DFT results

When orthorhombic CuPS (Pbcn, #60) is calculated with an optimally tuned hybrid with spin-orbit coupling, the calculated electronic band gap is 1.30 eV.